Calculated properties

compound  symmetry  system  theory  remark  calculated bandgap energy [eV]  experimental value
CdSiF$_6$  R$\bar{3}$  +2% biaxial strain in the (10-10) plane, other dimensions held  HSE06  -  7.39  -
Na$_2$SiN$_2$  C2/m  on the lattice of Na2CN2  HISS+SOC  -  3.08  -
KRbNaAs  F$\bar{4}$3m  -  HSE06  -  0.31  -
stannite-type CdCu$_2$SiTe$_4$  -  -  sX-LDA  -  1.28  -
PtTi$_3$N  Pm$\bar{3}$m  -  HSE06  -  0.00  -
Sn2GeSi5  P-42m  +4.5% uniaxial strain along [110]  HSE06  -  0.41  -
PbSi$_7$C$_8$  P$\bar{4}$m2  -  DD-RSH-CAM  -  1.58  -
ordered YSc$_{0.5}$In$_{0.5}$N$_2$  Pmmm  -  r2SCAN  -  1.11  -
AgNaY$_2$Sr$_2$Se$_6$  Amm2  -  PBEsol  -  1.41  -
ordered Ga$_{0.25}$Al$_{0.75}$As$_{0.25}$P$_{0.5}$Sb$_{0.25}$  Cm  -  DD-RSH-CAM  -  1.23  -
Ta$_3$B$_2$S  P6$_3$/mmc  -  r2SCAN  -  0.00  -
wurtzite CdS  -  -1% uniaxial strain along [11-20]  HSE06  -  1.97  unstrained CdS (greenockite, P63mc): band gap 2.4 eV
Rh2ZnIn  P4/mmm  -1% biaxial strain in the (110) plane  HSE06  -  0.00  -
Ge$_3$Se$_4$O$_2$  P1  -2.4% biaxial strain in the (010) plane  HSE06  -  2.27  -
Pt$_2$Hf$_3$SSe$_9$  P3m1  -0.5% uniaxial strain along [1-100]  rVV10  doubtful: the gap is so narrow that the bands may be crossed or inverted  0.13  -
AlTi$_2$SiGe  Imm2  on the lattice of Hf2AlSiGe  optPBE-vdW  -  0.00  -
ordered Cd$_{0.4}$Zn$_{0.6}$O  I$\bar{4}$m2  -  HSE03  -  1.38  Cd0.4Zn0.6O (alloy, wurtzite, P63mc): optical gap 2.95 eV (direct, electrodeposited polycrystalline film, optical transmission)
ordered Ga$_{0.75}$Al$_{0.25}$Sb  P$\bar{4}$3m  -  HSE06  -  1.00  -
ordered SrZnGe$_{0.5}$Sn$_{0.5}$  P$\bar{6}$m2  -  PBEsol+D3(BJ)  -  0.00  -
ZnRh$_3$  P6$_3$/mmc  -  r2SCAN  -  0.00  -
Ga$_3$N$_2$As  P6$_3$mc  -  HSE06  -  0.00  -
MnAlSn  Pnma  -1.6% biaxial strain in the (001) plane  PBEsol+DMFT  -  0.00  -
BiSbSTe$_2$  Cm  -1% uniaxial strain along [010]  rVV10  -  0.28  -
ordered Sr$_{0.25}$Ca$_{0.75}$Se  Pm$\bar{3}$m  -  PBEsol  -  1.91  -